* a-In-Zn-O (cation ratio In:Zn = 5:1), O atom (bonded to 3 In and 1 Zn at 2.07 to 2.29 Å), quenched sample no. 4, free of defects: LAK on r2SCAN geometries (remark: such values missed their lab check; a learned potential made the glass) ¹⁷O quadrupolar coupling constant C_Q 2.71 MHz
* a-Ga-Zn-O (cation ratio Ga:Zn = 1:1), O atom (neighbours Ga at 1.82 Å (which has 4 O), Ga at 1.84 Å (4 O), Zn at 2.01 Å (4 O); 2.84 Å from the defect) at an O vacancy holding one H (charge +1; as H on metal; the missing O was bonded to 2 Ga and 1 Zn; nearest metals Ga at 1.8 Å, Zn at 2.0 Å, Ga at 2.8 Å, Ga at 3.5 Å and Ga at 3.6 Å): r2SCAN (remark: such values missed their lab check; a learned potential made the glass; the sign means little, as η is near 1) ¹⁷O quadrupolar coupling constant C_Q -3.80 MHz, electric field gradient asymmetry parameter 0.97
* amorphous Ga2O3, O atom (bonded to 3 Ga; 1.86 Å from the defect) at interstitial H (charge +1; as a hydroxyl; nearest metals Ga at 2.5 Å, Ga at 2.5 Å, Ga at 2.7 Å, Ga at 2.9 Å and Ga at 3.1 Å): r2SCAN (remark: such values missed their lab check; a learned potential made the glass; the sign means little, as η is near 1) ¹⁷O quadrupolar coupling constant C_Q -2.58 MHz, electric field gradient asymmetry parameter 0.95
* amorphous multicomponent oxide with In, Ga and Zn cations in a mole ratio of 2:3:1, O atom (bonded to 2 In and 1 Zn; 2.89 Å from the defect) at an O vacancy holding one H (charge +1; as H on metal; the missing O was bonded to 2 Ga and 1 Zn; nearest metals Ga at 1.7 Å, Zn at 2.2 Å, Ga at 2.2 Å, Zn at 2.8 Å and Ga at 3.2 Å): HSE06 on r2SCAN geometries (remark: such values missed their lab check; a learned potential made the glass; includes a lasting rearrangement of the glass) ¹⁷O quadrupolar coupling constant C_Q 6.62 MHz
* amorphous multicomponent oxide with In, Ga and Zn cations in a mole ratio of 3:2:1, O atom (bonded to 4 In; 3.95 Å from the defect) at interstitial H (charge -1; as H on metal; nearest metals In at 1.9 Å, In at 1.9 Å, Zn at 2.3 Å, In at 2.7 Å and Ga at 3.3 Å): HSE06 on r2SCAN geometries (remark: such values missed their lab check; a learned potential made the glass; usually not the lowest form at this charge) ¹⁷O quadrupolar coupling constant C_Q 1.32 MHz
* a-In-Ga-O (cation ratio In:Ga = 1:5), O atom (bonded to 1 In and 2 Ga; 2.78 Å from the defect) at interstitial H (charge -1; as H on metal; nearest metals Ga at 1.5 Å, Ga at 2.3 Å, Ga at 2.9 Å, Ga at 3.3 Å and In at 3.4 Å): HSE06 on r2SCAN geometries (remark: such values missed their lab check; a learned potential made the glass; usually not the lowest form at this charge) ¹⁷O quadrupolar coupling constant C_Q 5.18 MHz
* amorphous multicomponent oxide with In, Ga and Zn cations in a mole ratio of 3:1:1, O atom (bonded to 1 In, 1 Ga and 1 Zn; to 2 In, 1 Ga and 1 Zn without the defect; 2.61 Å from the defect) at an O vacancy holding one H (charge -1; as H on metal; the missing O was bonded to 2 In and 2 Zn; nearest metals Zn at 1.7 Å, Zn at 1.9 Å, In at 2.4 Å, Zn at 2.5 Å and Ga at 3.2 Å): LAK on r2SCAN geometries (remark: such values missed their lab check; a learned potential made the glass; it may ionize in a larger cell; metals trap two of the electrons, and in HSE06 such forms are almost never as stable as charge +1; includes a lasting rearrangement of the glass) ¹⁷O quadrupolar coupling constant C_Q 5.05 MHz
* a-Ga-Zn-O (cation ratio Ga:Zn = 2:1), O atom (bonded to 1 Ga and 3 Zn at 1.89 to 2.33 Å), quenched sample no. 7, free of defects: LAK on r2SCAN geometries (remark: such values missed their lab check; a learned potential made the glass) ¹⁷O quadrupolar coupling constant C_Q 3.45 MHz
* amorphous In-Ga-Zn oxide (In:Ga:Zn = 2:1:3), O atom (bonded to 2 In and 2 Zn; 2.66 Å from the defect) at interstitial H (charge -1; as H on metal; nearest metals Zn at 1.7 Å, Zn at 1.9 Å, Zn at 2.5 Å, Zn at 2.8 Å and Zn at 3.1 Å): HSE06 on r2SCAN geometries (remark: such values missed their lab check; a learned potential made the glass; usually not the lowest form at this charge; includes a lasting rearrangement of the glass) ¹⁷O quadrupolar coupling constant C_Q -2.17 MHz
* amorphous In-Ga oxide (In:Ga = 2:1), O atom (bonded to 2 In and 1 Ga; 3.71 Å from the defect) at interstitial H (charge -1; as H on metal; nearest metals In at 1.9 Å, In at 1.9 Å, Ga at 2.3 Å, In at 3.2 Å and Ga at 3.3 Å): r2SCAN (remark: such values missed their lab check; a learned potential made the glass; usually not the lowest form at this charge) ¹⁷O quadrupolar coupling constant C_Q 4.38 MHz, electric field gradient asymmetry parameter 0.49
* amorphous multicomponent oxide with In, Ga and Zn cations in a mole ratio of 1:4:1, O atom (bonded to 2 In and 1 Ga at 1.84 to 2.21 Å), quenched sample no. 6, free of defects: r2SCAN with semicore states (remark: such values missed their lab check; a learned potential made the glass) ¹⁷O quadrupolar coupling constant C_Q 4.75 MHz
* amorphous In-Ga oxide (In:Ga = 1:2), O atom (bonded to 3 Ga; 2.48 Å from the defect) at interstitial H (charge +1; as a hydroxyl; nearest metals Ga at 2.3 Å, Ga at 2.4 Å, In at 2.8 Å, Ga at 3.0 Å and Ga at 3.0 Å): r2SCAN (remark: such values missed their lab check; a learned potential made the glass; the sign means little, as η is near 1) ¹⁷O quadrupolar coupling constant C_Q 5.20 MHz, electric field gradient asymmetry parameter 0.96
* amorphous multicomponent oxide with In, Ga and Zn cations in a mole ratio of 1:3:6, O atom (bonded to 2 Ga and 1 Zn at 1.82 to 2.03 Å), quenched sample no. 7, free of defects: LAK on r2SCAN geometries (remark: such values missed their lab check; a learned potential made the glass) ¹⁷O quadrupolar coupling constant C_Q 4.79 MHz
* a-Ga-Zn-O (cation ratio Ga:Zn = 5:1), O atom (bonded to 3 Ga; 2.52 Å from the defect) at interstitial H (charge -1; as H on metal; nearest metals Ga at 1.7 Å, Ga at 1.8 Å, Ga at 2.8 Å, Ga at 3.0 Å and Ga at 3.6 Å): r2SCAN (remark: such values missed their lab check; a learned potential made the glass; usually not the lowest form at this charge; includes a lasting rearrangement of the glass) ¹⁷O quadrupolar coupling constant C_Q 5.25 MHz, electric field gradient asymmetry parameter 0.28
* a-In-Zn-O (cation ratio In:Zn = 2:1), O atom (bonded to 2 In and 2 Zn; 2.81 Å from the defect) at two interstitial H from a split H2 (charge 0; as one H on metal and a hydroxyl; the metals nearest to either H are Zn at 1.7 Å, In at 2.1 Å, In at 2.6 Å, In at 2.8 Å and In at 2.9 Å): r2SCAN (remark: such values missed their lab check; a learned potential made the glass) ¹⁷O quadrupolar coupling constant C_Q 2.70 MHz, electric field gradient asymmetry parameter 0.38
* In₂O₃ in the amorphous state, O atom (bonded to 4 In at 2.15 to 2.28 Å), quenched sample no. 5, free of defects: r2SCAN with semicore states (remark: such values missed their lab check; a learned potential made the glass) ¹⁷O quadrupolar coupling constant C_Q 3.18 MHz